Simulation summary

GaY5N6 in P-6m2 / MS2 / electron band mass 0.35 m_0
La2YLuO6 in #156, uniaxial strain ε = +1% along [0001] / AM05 / electron band mass 1.05 m_0
WMoS2Te2, free-standing 2D crystal, both in-plane lattice constants changed by +4.8% / DFT (PBEsol) / electron band mass 0.37 m_0
half-Heusler HfCoBi / r2SCAN meta-GGA / electron band mass 1.38 m_0